Computed values

Sr2AgAl7 in P-4m2 was studied in r2SCAN meta-GGA, where its imaginary part of the interband dielectric function at 3 eV equals 19 and its imaginary part of the interband dielectric function at 5 eV equals 4.3.